DFT results

We ran WC on BaO6SrWZn (#216) and found that its volume is 12.9 Å³/atom.
We ran r²SCAN on lithium niobite (LiNbO2) and found that its formation energy is -2.61 eV/atom.
When GeSn (#44) is calculated with PBE, the volume is 29.9 Å³/atom.
When Ag2CdLi(110) surface (#225) (thickness t = 6.9 Å) is calculated with PBEsol, the work function is 4.04 eV.
We ran PBEsol on the (111) surface plane of Cs2SnI6 (cesium tin(IV) iodide) (#225) (thickness t = 7.0 Å) (remark: doubtful: it includes the strain energy of another functional's geometry) and found that its surface energy is 0.05 J/m2.
When C2LiMo(11-20) surface (#166) (thickness t = 9.2 Å) is calculated with r²SCAN+rVV10, the density of states within about 0.2 eV of the Fermi level is 0.378 states/eV per atom.
When CoTi(110) surface (#221) (thickness t = 16.6 Å) is calculated with RPBE (remark: doubtful), the work function is 3.58 eV.
We ran PBE on WC-type molybdenum monocarbide(11-20) surface (thickness t = 7.3 Å) and found that its surface energy is 3.33 J/m2.
As measured, bulk Cs2SnCl6 (vacancy-ordered double perovskite, Fm-3m) has a band gap of 3.9 eV. We ran HSE06@PBE on vacancy-ordered double perovskite cesium hexachlorostannate(110) surface (thickness t = 11.0 Å) and found that its theoretical band gap is 4.07 eV.
We ran PBE on BaS2 (C2/c) and found that its formation energy is -1.44 eV/atom.
When NiPtSi2 (#26) is calculated with AM05, the density of states within about 0.4 eV of the Fermi level is 0.266 states/eV per atom.
When a sheet of CdCl2 (R-3m) (3 layers) is calculated with LAK, the electron affinity is 3.89 eV.
When CdO3Zn2(100) surface (#36) (thickness t = 15.4 Å) is calculated with r²SCAN+D4, the electron affinity is 5.50 eV.
When CdHgSTe (#160) is calculated with PBE+D3, the volume is 30.6 Å³/atom.
We ran PET-MAD-S 1.6 (machine-learned potential) on a 2D sheet of Hf4SSe11Zr2 and found that its energy of mixing from Hf2ZrS6 and Hf2ZrSe6 as such sheets is -0.063 meV/atom.
When CrFeV2(110) surface (#123) (thickness t = 8.1 Å) is calculated with PBEsol (remark: doubtful), the mean distance to the nearest neighbour is 2.397 Å, the distance between the film's outermost nuclei is 6.050 Å and the shortest distance between two atoms is 2.307 Å.
When MoSi2 (I4/mmm) is measured, the work function is 4.73 eV. We ran PBE on C40 molybdenum disilicide(0001) surface (thickness t = 11.0 Å) and found that its work function is 4.22 eV.
We ran r²SCAN on a neutral Sn-site vacancy (site 1 of 2) in GeO8Sn3 (#71) (cell size N_atoms = 24) and found that its theoretical widest gap near the Fermi level is 1.133 eV and its theoretical gap between filled and empty levels is 0.000 eV.
We ran PBE on Cd2SeTe(11-20) surface (#160) (thickness t = 9.1 Å) and found that its surface energy is 0.20 J/m2.
When a 2D sheet of Ge3O9Sb2 (#176) (2-layer) is calculated with LDA, the cleavage energy is 0.80 J/m2.
When N5ScV4 (#123) is calculated with PBEsol, the density of states within about 0.2 eV of the Fermi level is 0.650 states/eV per atom.
We ran PBE on neutral Ta on the Co site in Co2NTa4 (#227) (cell size N_atoms = 28) and found that its density of states within about 0.4 eV of the Fermi level is 0.888 states/eV per atom.
When a neutral La-site vacancy in α-ThSi2-type lanthanum disilicide (#141) (supercell size: 30 atoms, chemical potential limit: La-rich) is calculated with r²SCAN, the formation energy is 3.77 eV.
When Si4TiZr (#22) is calculated with r²SCAN, the density of states within about 0.4 eV of the Fermi level is 0.342 states/eV per atom.
When AlInN2(11-20) surface (#156) (thickness t = 6.7 Å) is calculated with SevenNet-l3i5 (machine-learned potential), the surface energy is 1.23 J/m2.
When MgO4Zn3 (#121) is calculated with PBE, the lattice constant a is 4.621 Å and the lattice constant c is 9.236 Å.
When wurtzite cadmium sulfide(11-20) surface (thickness t = 10.3 Å) is calculated with PBE+D3 (remark: doubtful: it includes the strain energy of another functional's geometry), the surface energy is 0.54 J/m2.
When P at the As position in TaAs (tantalum arsenide) (#109) (sublattice concentration 1/18) is calculated with PBE, the lattice constant a is 3.452 Å, the lattice constant c is 11.78 Å, the mean distance from the doped site to its 6 nearest neighbours is 2.573 Å and the change in volume per atom is -0.554 %.
When IrRhNiAl3 (P4mm) is calculated with PBE, the lowest optical phonon at the zone centre (negative if imaginary) is 99.97 cm⁻¹.
Measurements on CaSnO3 (orthorhombic, Pnma) find a longitudinal speed of sound of 6.97 km/s (polycrystal) and a transverse speed of sound of 4.02 km/s (polycrystal). We ran SevenNet-0 (machine-learned potential) on ilmenite-type calcium stannate and found that its elastic constant C44 is 50.90 GPa, its Poisson's ratio (Hill average) is 0.312, its longitudinal speed of sound in a polycrystal is 6.211 km/s, its transverse speed of sound in a polycrystal is 3.249 km/s and its elastic Debye temperature is 450.6 K.
When F at the O position (next to 2 Ge and 1 Si) in GeO4Si (#65) (sublattice concentration 1/16) is calculated with SevenNet-0 (machine-learned potential), the substitution energy is 0.90 eV.
When MgZnGe2O6 (R3) is calculated with PBE, the formation energy is -1.82 eV/atom.